SiGe (F-43m) with a substitutional boron concentration of 1.5×10²¹ cm⁻³ (6.25% of the silicon sublattice), ordered alloy supercell, periodic charge-neutral doping, pristine r2SCAN lattice constants, SOC not included / TASK on r2SCAN geometries (remark: the same calculation in HSE06 missed its lab check) / m_opt (pristine host, rigid-band model, equal hole density) 0.321 m₀ / bare plasma energy for the same number of holes in the rigid bands of the undoped host 2.51 eV
As-doped 2H-MoS2 (P63/mmc, 6.25% of S sites substituted, 2.3×10²¹ cm⁻³), layered bulk, periodic dopants (q = 0), undoped r2SCAN+rVV10 cell, w/o SOC / TASK on r2SCAN+rVV10 geometries (remark: the same calculation in HSE06 missed its lab check) / m_opt (pristine host, rigid-band model, equal hole density) 0.937 m₀ / bare plasma energy for the same number of holes in the rigid bands of the undoped host 1.84 eV
Re-doped 2H-MoS2 (P63/mmc, 12.5% of Mo sites substituted, 2.3×10²¹ cm⁻³), layered bulk, periodic dopants (q = 0), undoped r2SCAN+rVV10 cell, w/o SOC / HSE06 on r2SCAN+rVV10 geometries (remark: this method missed its lab check) / rigid-band electron optical effective mass of the undoped host at equal carrier density 0.759 m₀ / unscreened plasma energy of the undoped host in the rigid-band approximation at the same electron concentration 2.05 eV
SiGe (F-43m) with Bi on 6.25% of the Ge sites (1.5×10²¹ cm⁻³), ordered alloy, periodic array of neutral dopants, at the undoped r2SCAN lattice, no spin-orbit coupling / DFT (r2SCAN) (remark: the same calculation in HSE06 missed its lab check) / rigid-band electron optical effective mass of the undoped host at equal carrier density 0.393 m₀ / unscreened plasma energy of the undoped host in the rigid-band approximation at the same electron concentration 2.27 eV
heavily As-doped Si3Ge (P-4m2) with 0.694% substitution on the Si sublattice (2.5×10²⁰ cm⁻³), ordered alloy, periodic array of neutral dopants, site beside 2 Si and 2 Ge, at the undoped r2SCAN lattice, site symmetry mm2, no spin-orbit coupling / TASK on r2SCAN geometries (remark: the same calculation in HSE06 missed its lab check; another form is close in energy, and other methods may prefer it) / rigid-band electron optical effective mass of the undoped host at equal carrier density 0.448 m₀ / unscreened plasma energy of the undoped host in the rigid-band approximation at the same electron concentration 0.880 eV
WS2 (2H polytype, P63/mmc) containing 5.7×10²⁰ As atoms per cm³ on 1.56% of its S lattice sites, layered bulk, periodic dopants (q = 0), undoped r2SCAN+rVV10 cell, w/o SOC / TASK on r2SCAN+rVV10 geometries (remark: the same calculation in HSE06 missed its lab check) / m_opt (pristine host, rigid-band model, equal hole density) 0.740 m₀ / bare plasma energy for the same number of holes in the rigid bands of the undoped host 1.04 eV
4H-SiC (P63mc) at a substitutional B doping level of 7.6×10²⁰/cm³ (1.56% of Si lattice sites), periodic supercell, dopant charge state q = 0, h site next to 4 C, undoped r2SCAN cell parameters, site point group 3m, SOC not included / TASK on r2SCAN geometries (remark: the same calculation in HSE06 missed its lab check; another form is close in energy, and other methods may prefer it) / m_opt (pristine host, rigid-band model, equal hole density) 1.05 m₀ / bare plasma energy for the same number of holes in the rigid bands of the undoped host 0.999 eV
phosphorus-doped SiGe (F-43m) with a dopant concentration of 2.2×10²⁰ atoms/cm³ (0.926% of the germanium replaced), ordered alloy supercell, periodic charge-neutral doping, pristine r2SCAN lattice constants, SOC not included / TASK on r2SCAN geometries (remark: the same calculation in HSE06 missed its lab check) / rigid-band electron optical effective mass of the undoped host at equal carrier density 0.306 m₀ / unscreened plasma energy of the undoped host in the rigid-band approximation at the same electron concentration 0.988 eV
heavily Ga-doped Si3Ge (P-4m2) with 1.04% substitution on the Si sublattice (3.8×10²⁰ cm⁻³), ordered alloy, periodic array of neutral dopants, site beside 2 Si and 2 Ge, at the undoped r2SCAN lattice, site symmetry mm2, no spin-orbit coupling / DFT (r2SCAN) (remark: the same calculation in HSE06 missed its lab check; another form is close in energy, and other methods may prefer it) / m_opt (pristine host, rigid-band model, equal hole density) 0.324 m₀ / bare plasma energy for the same number of holes in the rigid bands of the undoped host 1.27 eV
bulk Si (Fd-3m) containing As_Si defects at a site fraction of 0.781% (3.9×10²⁰ cm⁻³), periodically repeated neutral dopants, lattice constants fixed at the undoped r2SCAN values, no SOC / DFT (r2SCAN) (remark: the same calculation in HSE06 missed its lab check) / rigid-band electron optical effective mass of the undoped host at equal carrier density 0.337 m₀ / unscreened plasma energy of the undoped host in the rigid-band approximation at the same electron concentration 1.26 eV
WSe2 (2H polytype, P63/mmc) containing 6.7×10²⁰ As atoms per cm³ on 2.08% of its Se lattice sites, layered bulk, periodic dopants (q = 0), undoped r2SCAN+rVV10 cell, w/o SOC / r2SCAN on r2SCAN+rVV10 geometries (remark: the same calculation in HSE06 missed its lab check) / m_opt (pristine host, rigid-band model, equal hole density) 0.858 m₀ / bare plasma energy for the same number of holes in the rigid bands of the undoped host 1.04 eV
B-substituted Si3Ge (P-4m2, 12.5% of the Ge sublattice, dopant concentration 1.5×10²¹ cm⁻³), ordered alloy supercell, periodic charge-neutral doping, pristine r2SCAN lattice constants, SOC not included / DFT (r2SCAN) (remark: the same calculation in HSE06 missed its lab check) / m_opt (pristine host, rigid-band model, equal hole density) 0.373 m₀ / bare plasma energy for the same number of holes in the rigid bands of the undoped host 2.36 eV
MoSe2 (2H polytype, P63/mmc) containing 3.2×10²⁰ Re atoms per cm³ on 2% of its Mo lattice sites, layered bulk, periodic dopants (q = 0), undoped r2SCAN+rVV10 cell, w/o SOC / LAK on r2SCAN+rVV10 geometries (remark: the same calculation in HSE06 missed its lab check; the sampled k-points may miss some valleys) / optical effective mass for the same electron doping modelled by a uniform neutralising background instead of dopants 0.639 m₀ / unscreened plasma energy ħω_p of the undoped host at the same electron density in jellium 0.835 eV
MoTe2 (2H polytype, P63/mmc) containing 5.4×10²⁰ As atoms per cm³ on 2.08% of its Te lattice sites, layered bulk, periodic dopants (q = 0), undoped r2SCAN+rVV10 cell, w/o SOC / LAK on r2SCAN+rVV10 geometries (remark: the same calculation in HSE06 missed its lab check) / m_opt (pristine host, rigid-band model, equal hole density) 1.18 m₀ / bare plasma energy for the same number of holes in the rigid bands of the undoped host 0.794 eV
heavily B-doped Si3Ge (P-4m2) with 3.12% substitution on the Ge sublattice (3.8×10²⁰ cm⁻³), ordered alloy supercell, periodic charge-neutral doping, pristine r2SCAN lattice constants, SOC not included / LAK on r2SCAN geometries (remark: the same calculation in HSE06 missed its lab check) / m_opt (pristine host, rigid-band model, equal hole density) 0.340 m₀ / bare plasma energy for the same number of holes in the rigid bands of the undoped host 1.24 eV
4H-SiC (P63mc) at a substitutional Sb doping level of 7.6×10²⁰/cm³ (1.56% of C lattice sites), periodic supercell, dopant charge state q = 0, h site next to 4 Si, undoped r2SCAN cell parameters, site point group 3m, SOC not included / LAK on r2SCAN geometries (remark: the same calculation in HSE06 missed its lab check; another form is close in energy, and other methods may prefer it) / rigid-band electron optical effective mass of the undoped host at equal carrier density 0.433 m₀ / unscreened plasma energy of the undoped host in the rigid-band approximation at the same electron concentration 1.55 eV
Te-substituted Si3Ge (P-4m2, 4.17% of the Si sublattice, dopant concentration 1.5×10²¹ cm⁻³), ordered alloy, periodic array of neutral dopants, site beside 2 Si and 2 Ge, at the undoped r2SCAN lattice, site symmetry mm2, no spin-orbit coupling / HSE06 on r2SCAN geometries (remark: this method missed its lab check; another form is close in energy, and other methods may prefer it; the sampled k-points may miss some valleys) / optical effective mass for the same electron doping modelled by a uniform neutralising background instead of dopants 0.422 m₀ / unscreened plasma energy ħω_p of the undoped host at the same electron density in jellium 3.14 eV
N-doped 4H-SiC (P6₃mc, 3.0×10²¹ cm⁻³, 6.25% of C sites substituted), r2SCAN cell dimensions of the dopant-free crystal, periodic neutral dopants, k site 4-fold coordinated by Si, local point group 3m, spin-orbit effects excluded / LAK on r2SCAN geometries (remark: the same calculation in HSE06 missed its lab check; another form is close in energy, and other methods may prefer it) / rigid-band electron optical effective mass of the undoped host at equal carrier density 0.522 m₀ / unscreened plasma energy of the undoped host in the rigid-band approximation at the same electron concentration 2.83 eV
SiGe (F-43m) with Bi on 3.7% of the Si sites (8.7×10²⁰ cm⁻³), ordered alloy, periodic array of neutral dopants, at the undoped r2SCAN lattice, no spin-orbit coupling / TASK on r2SCAN geometries (remark: the same calculation in HSE06 missed its lab check) / rigid-band electron optical effective mass of the undoped host at equal carrier density 0.362 m₀ / unscreened plasma energy of the undoped host in the rigid-band approximation at the same electron concentration 1.82 eV
antimony-doped SiGe (F-43m) with a dopant concentration of 7.3×10²⁰ atoms/cm³ (3.12% of the germanium replaced), ordered alloy supercell, periodic charge-neutral doping, pristine r2SCAN lattice constants, SOC not included / LAK on r2SCAN geometries (remark: the same calculation in HSE06 missed its lab check) / rigid-band electron optical effective mass of the undoped host at equal carrier density 0.376 m₀ / unscreened plasma energy of the undoped host in the rigid-band approximation at the same electron concentration 1.64 eV
Te-doped 3C-SiC (F-43m, 7.6×10²⁰ cm⁻³, 1.56% of Si sites substituted), periodically repeated neutral dopants, lattice constants fixed at the undoped r2SCAN values, no SOC / LAK on r2SCAN geometries (remark: the same calculation in HSE06 missed its lab check) / rigid-band electron optical effective mass of the undoped host at equal carrier density 0.379 m₀ / unscreened plasma energy of the undoped host in the rigid-band approximation at the same electron concentration 2.34 eV
Te-substituted 3C-SiC (F-43m) at a doping level of 1.5×10²¹ atoms/cm³ (3.12% of C lattice positions), periodically repeated neutral dopants, lattice constants fixed at the undoped r2SCAN values, no SOC / DFT (r2SCAN) (remark: the same calculation in HSE06 missed its lab check) / rigid-band electron optical effective mass of the undoped host at equal carrier density 0.413 m₀ / unscreened plasma energy of the undoped host in the rigid-band approximation at the same electron concentration 3.18 eV
Si3Ge (P-4m2) with In on 1.04% of the Si sites (3.8×10²⁰ cm⁻³), ordered alloy, periodic array of neutral dopants, site beside 2 Si and 2 Ge, at the undoped r2SCAN lattice, site symmetry mm2, no spin-orbit coupling / TASK on r2SCAN geometries (remark: the same calculation in HSE06 missed its lab check; another form is close in energy, and other methods may prefer it) / m_opt (pristine host, rigid-band model, equal hole density) 0.295 m₀ / bare plasma energy for the same number of holes in the rigid bands of the undoped host 1.33 eV
Si3Ge (P-4m2) with Bi on 6.25% of the Ge sites (7.5×10²⁰ cm⁻³), ordered alloy, periodic array of neutral dopants, at the undoped r2SCAN lattice, no spin-orbit coupling / HSE06 on r2SCAN geometries (remark: this method missed its lab check) / rigid-band electron optical effective mass of the undoped host at equal carrier density 0.433 m₀ / unscreened plasma energy of the undoped host in the rigid-band approximation at the same electron concentration 1.55 eV
Si3Ge (P-4m2) with Bi on 2.08% of the Si sites (7.5×10²⁰ cm⁻³), ordered alloy, periodic array of neutral dopants, site beside 2 Si and 2 Ge, at the undoped r2SCAN lattice, site symmetry mm2, no spin-orbit coupling / TASK on r2SCAN geometries (remark: the same calculation in HSE06 missed its lab check; another form is close in energy, and other methods may prefer it) / rigid-band electron optical effective mass of the undoped host at equal carrier density 0.433 m₀ / unscreened plasma energy of the undoped host in the rigid-band approximation at the same electron concentration 1.55 eV
WS2 (2H polytype, P63/mmc) containing 7.7×10²⁰ Ta atoms per cm³ on 4.17% of its W lattice sites, layered bulk, periodic dopants (q = 0), undoped r2SCAN+rVV10 cell, w/o SOC / r2SCAN on r2SCAN+rVV10 geometries (remark: the same calculation in HSE06 missed its lab check) / m_opt (pristine host, rigid-band model, equal hole density) 0.791 m₀ / bare plasma energy for the same number of holes in the rigid bands of the undoped host 1.16 eV
SiGe (F-43m) with In on 0.926% of the Ge sites (2.2×10²⁰ cm⁻³), ordered alloy, periodic array of neutral dopants, at the undoped r2SCAN lattice, no spin-orbit coupling / DFT (r2SCAN) (remark: the same calculation in HSE06 missed its lab check) / m_opt (pristine host, rigid-band model, equal hole density) 0.288 m₀ / bare plasma energy for the same number of holes in the rigid bands of the undoped host 1.02 eV
2H-stacked WSe2 (P63/mmc) in which vanadium substitutes for 3.12% of the tungsten atoms (impurity density 5.0×10²⁰ cm⁻³), layered bulk, periodic dopants (q = 0), undoped r2SCAN+rVV10 cell, w/o SOC / TASK on r2SCAN+rVV10 geometries (remark: the same calculation in HSE06 missed its lab check) / m_opt (pristine host, rigid-band model, equal hole density) 0.836 m₀ / bare plasma energy for the same number of holes in the rigid bands of the undoped host 0.912 eV
MoSe2 (2H polytype, P63/mmc) containing 6.7×10²⁰ Cl atoms per cm³ on 2.08% of its Se lattice sites, layered bulk, periodic dopants (q = 0), undoped r2SCAN+rVV10 cell, w/o SOC / r2SCAN on r2SCAN+rVV10 geometries (remark: the same calculation in HSE06 missed its lab check) / rigid-band electron optical effective mass of the undoped host at equal carrier density 0.677 m₀ / unscreened plasma energy of the undoped host in the rigid-band approximation at the same electron concentration 1.17 eV
boron-doped SiGe (F-43m) with a dopant concentration of 3.7×10²⁰ atoms/cm³ (1.56% of the germanium replaced), ordered alloy supercell, periodic charge-neutral doping, pristine r2SCAN lattice constants, SOC not included / LAK on r2SCAN geometries (remark: the same calculation in HSE06 missed its lab check) / m_opt (pristine host, rigid-band model, equal hole density) 0.314 m₀ / bare plasma energy for the same number of holes in the rigid bands of the undoped host 1.27 eV
bulk Si (Fd-3m) containing Al_Si defects at a site fraction of 0.463% (2.3×10²⁰ cm⁻³), periodically repeated neutral dopants, lattice constants fixed at the undoped r2SCAN values, no SOC / TASK on r2SCAN geometries (remark: the same calculation in HSE06 missed its lab check) / m_opt (pristine host, rigid-band model, equal hole density) 0.305 m₀ / bare plasma energy for the same number of holes in the rigid bands of the undoped host 1.02 eV
Te-substituted 3C-SiC (F-43m) at a doping level of 1.8×10²¹ atoms/cm³ (3.7% of Si lattice positions), periodic impurity array (q = 0), undoped r2SCAN latt. params., site sym. -43m, w/o SOC / LAK on r2SCAN geometries (remark: the same calculation in HSE06 missed its lab check; another form is close in energy, and other methods may prefer it) / rigid-band electron optical effective mass of the undoped host at equal carrier density 0.430 m₀ / unscreened plasma energy of the undoped host in the rigid-band approximation at the same electron concentration 3.39 eV